Calculated properties

When an O atom (neighbours Zn at 1.94 Å (which has 4 O), In at 2.07 Å (6 O), In at 2.18 Å (6 O), In at 2.34 Å (6 O); 3.59 Å from the defect) at an O vacancy (charge +2; the missing O was bonded to 2 Ga and 1 Zn; nearest metals Zn at 1.9 Å, Ga at 2.1 Å, Ga at 2.7 Å, In at 3.6 Å and Ga at 3.8 Å) in amorphous InGaZnO4 (1 eV broadening, energy scale calibrated to ZnO's measured peak) is calculated with r2SCAN with a full core hole (remark: not checked against measurements; a learned potential made the glass; includes a lasting rearrangement of the glass), the O K-edge XANES peak height (absolute cross section, peak 1 of 4) is 0.99 Mb, the σ$_{peak}$ (O K-edge, 2nd of 4 peaks) is 1.00 Mb, the absolute height of the 3rd of 4 oxygen K-edge absorption peaks is 0.69 Mb and the peak absorption cross section σ$_{peak}$ at the oxygen K edge (4th peak out of 4) is 0.37 Mb.